DFT results

Calculations on orthorhombic Fe₂Mo₂O₉ (space group Cmc2₁, No. 36) with r²SCAN+U yield a formation energy of -1.75 eV/atom.

With r2SCAN meta-GGA, we obtain for Fe2Se3 (space group C2/c) a theoretical band gap of 0.76 eV.

Calculations on trigonal ZnTiN₂ (zinc titanium nitride) (space group P3m1, No. 156) with r2SCAN meta-GGA yield a formation energy of -1.02 eV/atom.

With r²SCAN+rVV10, we obtain for Au2SiTe3 (space group P-1) (no spin) a formation energy of -0.01 eV/atom.